Within r2SCAN, ZnSiAsP (space group Cc, #9) is found to have a hole effective mass at 13° from the a* axis of 0.20 m_0, a mh* along b of 0.47 m_0 and a valence-band hole effective mass at an angle of 13° to c of 0.79 m_0. ordered Ni3Ga0.5Al0.5 (space group P4/mmm, #123) was studied in r2SCAN, where its real permittivity ε′ at 633 nm equals -13 and its Im(ε) at 633 nm equals 25. Within r2SCAN, Cu3S2 (space group R32, #155) is found to have a shortest Cu–S bond length of 2.32 Å. Within r2SCAN, Sc2ZrIr2 (space group P-3m1, #164) is found to have a real permittivity ε′ at 633 nm of 12 and an Im(ε) at 633 nm of 24.